Calculated properties

PBEsol predicts that TmCuPb (P63mc) has a crystal density of 11.57 g/cm3 and a total density of states (TDOS) at E_F of 0.14 per eV per atom.